DFT results

Calculations on CdSr$_2$Ca$_2$O$_5$ in Cm with GGA-PBEsol yield an alloy formation enthalpy from the C2/m parent compounds CdSr$_4$O$_5$ and CdCa$_4$O$_5$ of 17.36 meV/atom.